When Co1 Hf4 N2 (space group Cmcm) is calculated with r²SCAN, with independent particles, the film extinction coefficient at 193 nm is 1.84 and the n_film(193 nm) is 2.06.
We ran r²SCAN, with independent particles on Al3 Fe1 Sc4 (space group Im-3m) and found that its film extinction coefficient at 193 nm is 1.99 and its n_film(193 nm) is 1.71.
When Ba2 Hg3 Tl3 (space group P-6m2) is calculated with r²SCAN, with independent particles, the film extinction coefficient at 193 nm is 1.35, the n_film(193 nm) is 0.67 and the absorber thickness for OD = 3 at λ = 193 nm is 86 nm.
When In3 Te1 (space group Imma) is calculated with r²SCAN+rVV10, with independent particles, the film extinction coefficient at 193 nm is 1.97 and the n_film(193 nm) is 0.70.
When Pd5 Sc3 (space group Cmmm) is calculated with r²SCAN, with independent particles, the film extinction coefficient at 193 nm is 2.25, the n_film(193 nm) is 1.03 and the absorber thickness for OD = 3 at λ = 193 nm is 50 nm.
When O7 Si2 Sr2 Zn1 (space group P-421m) is calculated with r²SCAN with the gap of HSE06, with independent particles, the film extinction coefficient at 193 nm is 0.02 and the n_film(193 nm) is 1.88.
When Au1 Dy1 In1 (space group P-62m) is calculated with r²SCAN, with independent particles, the film extinction coefficient at 193 nm is 1.80 and the n_film(193 nm) is 1.27.
We ran r²SCAN+U with the gap of HSE06, with independent particles on high-temperature clinopyroxene LiCrSi2O6 and found that its film extinction coefficient at 193 nm is 0.17 and its n_film(193 nm) is 2.15.
We ran r²SCAN, with independent particles on ZrAuGa (space group P-6m2) and found that its film extinction coefficient at 193 nm is 2.45 and its n_film(193 nm) is 1.65.
When La2 Tc2 U1 (space group C2/c) is calculated with r²SCAN+rVV10, with independent particles, the film extinction coefficient at 193 nm is 2.37, the n_film(193 nm) is 1.28 and the absorber thickness for OD = 3 at λ = 193 nm is 46 nm.
We ran r²SCAN+U with the gap of HSE06, with independent particles on MgV4O9 (space group P4/n) and found that its film extinction coefficient at 193 nm is 0.32 and its n_film(193 nm) is 2.82.
We ran r²SCAN+rVV10, with independent particles on Hg1 In2 Te2 (space group P21/m) and found that its film extinction coefficient at 193 nm is 1.78 and its n_film(193 nm) is 0.99.